Ta2Ni3Al (P63/mmc), (10-10) surface, 4.2 Å film; GGA-PBEsol; surface energy: 2.83 J/m²
monoclinic Zr5SnSb2 (C2/c, No. 15); AM05; density of states within about 0.4 eV of the Fermi level: 0.800 states/eV per atom
rhombohedral CaMnIn4Se8 (R3m, No. 160); r2SCAN meta-GGA; lattice constant a: 8.164 Å; lattice constant c: 19.79 Å
tetragonal Sc5Ag4In (P4/mmm, No. 123); r²SCAN+SOC; density of states within about 0.2 eV of the Fermi level: 0.723 states/eV per atom
Hf2PtSe3Te3, sheet; r2SCAN meta-GGA; electron affinity: 4.48 eV
RbH3O2 (Cc), P substituting for O (3-fold site), 1 in 12; GGA-PBEsol; substitution energy: 5.17 eV
orthorhombic Mg2InBi (Pmmn, No. 59); GGA-PBEsol (remark: doubtful); density of states within about 0.4 eV of the Fermi level: 0.444 states/eV per atom
monoclinic Cu3Zn (C2/m, No. 12), neutral copper antisite on the zinc site, Zn-rich limit, 32-atom supercell; r2SCAN meta-GGA; formation energy: 0.42 eV
tetragonal Pd2AgSe4 (I41/amd, No. 141), copper replacing silver, 1 out of 4; rev-vdW-DF2; density of states within about 0.4 eV of the Fermi level: 0.477 states/eV per atom
trigonal Ba2TiMnSe6 (P-3m1, No. 164), (10-10) surface plane, thickness t = 18.0 Å; DFT-LDA (remark: not the ground state; doubtful); work function: 4.06 eV
rhombohedral CdHg2Zn2Se5 (R3m, No. 160), (11-20) surface plane, thickness t = 6.3 Å; HSE06 hybrid DFT; ionization potential: 6.05 eV
hexagonal ScMn6GaGe5 (P-6m2, No. 187), neutral manganese antisite on the germanium site (site 3 of 4), 39 atoms per supercell; DFT-LDA; density of states within about 0.4 eV of the Fermi level: 0.873 states/eV per atom; spin polarisation near the Fermi level: 22.76 %; net spin moment of the cell: 33.59 μB; largest spin moment on one atom: 3.059 μB
NiAs-type TiSe (P63/mmc, No. 194), iodine replacing selenium, 1 out of 18; r²SCAN+SOC (remark: doubtful: the average over energy may be far from the value at the Fermi level itself, and can even change the other way); density of states within about 0.4 eV of the Fermi level: 0.717 states/eV per atom
AuBO2 (C2/c); rev-vdW-DF2; mean electron effective mass: 0.78 electron masses
V6MoAl (Pm-3), neutral Mo-on-V antisite, 32-atom cell, from the pure elements; r²SCAN+SOC; formation energy: -0.12 eV
monoclinic BeAl13P4As10 (C2, No. 5); r2SCAN meta-GGA; lattice constant a: 5.585 Å; lattice constant b: 39.13 Å; lattice constant c: 5.585 Å
tetragonal MgAg2TiS4 (I-4, No. 82); HSE06 hybrid DFT; lattice constant a: 5.770 Å; lattice constant c: 11.02 Å; density: 3.767 g/cm³; mean distance to the nearest neighbour: 2.368 Å; shortest distance between two atoms: 2.268 Å
rhombohedral Ga7P6As (R3, No. 146), nitrogen replacing phosphorus (site 1 of 2), 1 out of 12; HSE06 hybrid DFT; calculated widest gap near the Fermi level: 1.846 eV; calculated gap between filled and empty levels: 1.846 eV
cubic NbW3 (Fm-3m, No. 225); PET-OMAD-S (machine-learned potential); longitudinal speed of sound in a polycrystal: 4.835 km/s; transverse speed of sound in a polycrystal: 2.432 km/s; elastic Debye temperature: 321.6 K
tetragonal ordered BeS0.5Se0.5 (P-4m2, No. 115), phosphorus replacing sulfur, 1 out of 16; PET-OMat-S (machine-learned potential); substitution energy: 2.00 eV
Zr2Ti2SeS7 (Cm); rev-vdW-DF2; formation energy: -1.54 eV per atom
LaRuNAs (P4/nmm), (100) surface, 8.1 Å film; HSEsol; work function: 3.21 eV
cubic LiNbOsSn (F-43m, No. 216), (110) surface plane, thickness t = 6.7 Å; rev-vdW-DF2 (remark: doubtful: it includes the strain energy of another functional's geometry); surface energy: 2.00 J/m²
monoclinic W2Mo3S5Se5 (Cm, No. 8), neutral selenium vacancy defect (site 5 of 5), 30 atoms per supercell; r²SCAN+D3(BJ); mean outward shift of the defect site's first shell of neighbours: -0.023 Å; largest shift of a host atom: 0.145 Å